Computed values

Compound & System & Functional & Remark & Result \\
\hline
(0001) surface of ruthenium with every fcc hollow occupied by one hydrogen atom & N atom (bonded to 2 C and Al) of intact adsorbed Al(NMe2)3, coverage 0.99 per nm² & PBEsol ΔSCF on r2SCAN+rVV10 geometries & not checked against measurements; a bond of the surface opens; the hole is probably overscreened in this small cell & core-level N 1s binding-energy shift (relative to N bonded to 2 C and Al in gaseous Al(NMe2)3, after adding the adsorbate-free surface's work function) -1.08 eV \\
β-Si$_3$N$_4$(0001) termination carrying 6.0 NH$_2$ + 6.0 NH per nm² & N atom (in NH; bonded to H, and to N of the surface; accepting an H bond from N) of reacted atomic N (turned into NH (with H from the slab, on N)), coverage 0.67 per nm² & r2SCAN ΔSCF on r2SCAN+rVV10 geometries & not checked against measurements; other products may be lower; less sure, as electrons probably drifted into a level that the hole pulls down; about the mean of a spin-split line & ΔE$_B$(N 1s) relative to N bound to 3 H in NH$_3$(g) -2.97 eV; final-state relaxation contribution to the N 1s chemical shift from nitrogen bonded to 3 hydrogen atoms in the free NH$_3$ molecule -3.06 eV \\
monoclinic zirconium dioxide & nitrogen-germanium pair (N$_{\mathrm{O}}$–Ge$_{\mathrm{Zr}}$), charge +1, on the O site with 3 Zr at 2.05 to 2.16 Å, atom: N with 1 O at 1.49 Å, 1 Ge at 1.88 Å and 2 Zr at 2.26 to 2.44 Å, part of the defect & HSE06 ΔSCF on r2SCAN geometries & such values missed their lab check & N 1s core-level shift with respect to N_O in the -1 charge state 3.52 eV \\
Si$_4$O$_5$N$_2$/Si(001) stack & N atom (bonded to 3 Si at 1.70 to 1.72 Å; 4.7 Å from the defect's centre; 3.7 Å into the amorphous Si4O5N2 from the other interface) at interstitial H (charge -1; 4.2 Å into the amorphous Si4O5N2 from the interface) in a stack & HSE06 ΔSCF & atoms' shifts narrowly missed their lab check; one small model of the interface & N 1s XPS peak shift toward higher binding energy from the average position inside the amorphous Si$_4$O$_5$N$_2$ before the defect is introduced -0.32 eV \\
coherently strained Al$_{0.25}$Ga$_{0.75}$N on GaN(0001) & N atom (bonded to 4 Ga at 1.98 to 2.13 Å and 1 Al at 2.21 Å; 4.9 Å from the defect's centre; 1.2 Å into the Al0.25Ga0.75N from the interface at the Ga face (0001) of GaN) at an N vacancy (charge +3; 6.1 Å into the Al0.25Ga0.75N from the interface at the Ga face (0001) of GaN) in a stack & PBEsol ΔSCF on HSE06 geometries & atoms' shifts narrowly missed their lab check; one small model of the interface; the alloy is an ordered stand-in & change in the same atom's N 1s binding energy on introducing the defect 1.11 eV; N 1s ΔBE, initial-state part (with defect minus without, same atom) 1.24 eV; final-state component of the N 1s CLS vs. the same atom in the defect-free cell -0.13 eV \\
TaN(001)–amorphous HfO$_2$–TaN(001) junction with O added at an areal density of 4.8 nm⁻² & N atom (bonded to 5 Ta at 2.10 to 2.23 Å; 3.1 Å from the defect's centre; in the electrode's outer plane) at Si on Hf's site (3.0 Å into the amorphous HfO2 from the electrode's outer plane) in a stack & PBEsol ΔSCF on r2SCAN geometries & atoms' shifts narrowly missed their lab check; one small model of the interface; the stack has a lower, rebuilt form; includes a wider rearrangement of the stack & change in the same atom's N 1s binding energy on introducing the defect 0.01 eV; N 1s ΔBE, initial-state part (with defect minus without, same atom) 0.05 eV; final-state component of the N 1s CLS vs. the same atom in the defect-free cell -0.04 eV \\
SiO$_2$/GaN structure with polar interfaces & N atom (bonded to 1 Si at 1.85 Å and 3 Ga at 1.94 to 2.00 Å; bonded to the added Si; 1.4 Å into the GaN from the interface at the Ga face (0001) of GaN) at a Ga dangling bond (backed by three N) with Si in place of the Ga (charge 0; 0.6 Å into the GaN from the interface at the Ga face (0001) of GaN) in a stack & r2SCAN ΔSCF on HSE06 geometries & atoms' shifts narrowly missed their lab check; one small model of the interface & change in the same atom's N 1s binding energy on introducing the defect 0.13 eV \\
O-covered Mo(110) (0.50 ML, threefold sites, 2×1) & N atom (bonded to 2 C and Zr, and to Mo of the surface; one of 3 alike) of intact adsorbed ZrCp(NMe2)3, coverage 0.89 per nm² & PBEsol ΔSCF on r2SCAN+rVV10 geometries & not checked against measurements; at best metastable, as a reacted form is lower & core-level N 1s binding-energy shift (relative to N bonded to 2 C and Zr in gaseous ZrCp(NMe2)3, a mean over 3 such atoms, after adding the adsorbate-free surface's work function) 0.27 eV \\
α-cristobalite SiO$_2$ (101) with silanol number α$_{OH}$ = 4.9 nm⁻² (single silanols) & N atom (in C2H7GaN; bonded to 2 H and Ga; accepting an H bond from O) of the adsorbed product of the step O-GaEt2* + NH3 → O-GaEt(NH2)* + C2H6 (earlier: GaEt3 binds at O-H and loses Et as C2H6), coverage 0.61 per nm² & PBEsol ΔSCF on r2SCAN+rVV10 geometries & not checked against measurements; the product may have lower forms & ΔE$_B$(N 1s) relative to N bound to 3 H in NH$_3$(g) -1.10 eV \\
clean TiN(100) slab & N atom (bonded to 2 C and Zr, and to Ti of the surface; N-C 1.46 to 1.47 Å, N-Zr 2.33 Å, N-surface Ti 2.26 Å; one of 2 alike) of intact adsorbed ZrCp(NMe2)3, coverage 0.86 per nm² & PBEsol ΔSCF on r2SCAN+rVV10 geometries & not checked against measurements; the hole is probably overscreened in this small cell & core-level N 1s binding-energy shift (relative to N bonded to 2 C and Zr in gaseous ZrCp(NMe2)3, a mean over 3 such atoms, after adding the adsorbate-free surface's work function) -1.02 eV \\
Si$_3$N$_4$/Al$_{0.25}$Ga$_{0.75}$N structure with polar interfaces & N atom (bonded to 1 H at 1.01 Å, 1 Al at 1.91 Å and 2 Ga at 1.96 to 1.97 Å; bonded to the added H; 6.1 Å into the Al0.25Ga0.75N from the interface at the N face (000-1) of Al0.25Ga0.75N) at interstitial H (charge +1; 5.1 Å into the Al0.25Ga0.75N from the interface at the N face (000-1) of Al0.25Ga0.75N) in a stack & HSE06 ΔSCF & atoms' shifts narrowly missed their lab check; one small model of the interface & change in the same atom's N 1s binding energy on introducing the defect 1.38 eV \\
bare Rh(111) surface & N atom (bonded to H and 2 C, and to Rh of the surface) of intact adsorbed HNEt2, coverage 1.01 per nm² & PBEsol ΔSCF on r2SCAN+rVV10 geometries & not checked against measurements & core-level N 1s binding-energy shift (relative to N bonded to H and 2 C in gaseous HNEt2, after adding the adsorbate-free surface's work function) 0.40 eV \\